DFT results

ZrTe (space group P6₃mc)
functional: LDA
remark: doubtful: it includes the strain energy of another functional's geometry
relative total energy (I41md phase taken as zero): 626.4 meV atom⁻¹